{"formula": "As1 O8 Sc2 V1", "sg": "I-4, No. 82", "case": "+2% uniaxial deformation along [001], cell otherwise fixed", "xc": "MACE-MPA-0 (machine-learned potential)", "strain energy per atom [meV/atom]": 2.294, "uniaxial stress (tension positive) [GPa]": 3.249}
{"formula": "C1 Ge1 Si1", "sg": "Ima2, No. 46", "xc": "DFT (LDA)", "heat of formation [eV atom⁻¹]": 0.5}
{"formula": "Ta1 Ti2", "sg": "Cmmm, No. 65", "xc": "SevenNet-l3i5 (machine-learned potential)", "remark": "doubtful: it relaxed to a cell whose proportions differ from the given one's by over 8%", "minimum optical phonon frequency ω_min at the Γ point (imaginary modes negative) [cm⁻¹]": 26.56}
{"formula": "SrCa3Zn2N2As2", "sg": "Pm", "xc": "GLLB-SC", "hole effective mass (harmonic mean over directions) [m₀]": 0.255}
{"formula": "YRu3Ni2", "sg": "P6/mmm", "xc": "DFT-PBEsol", "cell volume per atom [Å³ per atom]": 15}
{"formula": "As2 La1 Ni1", "sg": "P4/nmm, No. 129", "xc": "DFT-HSE06", "N(E) within ~0.2 eV of E_F [states/eV per atom]": 0.400}
{"formula": "SbCl5 (antimony pentachloride)", "sg": "P6_3/mmc, No. 194", "case": "external pressure of 0.5 GPa", "xc": "r2SCAN+D3(BJ)", "calculated E_g [eV]": 1.9}
{"formula": "high-pressure uranium trioxide", "case": "[100], [010] shear strain component = +5.4%", "xc": "DFT-r2SCAN", "minimum optical phonon frequency ω_min at the Γ point (imaginary modes negative) [cm⁻¹]": 63.79, "mean high-frequency relative permittivity": 5.745, "mean long-wavelength refractive index": 2.397}